Experimentally, Mg3MnH7 (P63/mmc) has a density of 2.3 g/cm³. At the r²SCAN level, Mg3MnH7 (P63/mmc, no. 194) shows a ρ_calc of 2.35 g/cm^3, an energy above the lowest-energy combination of other phases of -47 meV atom⁻¹ and a cohesive energy (E_coh) of 2.53 eV/atom.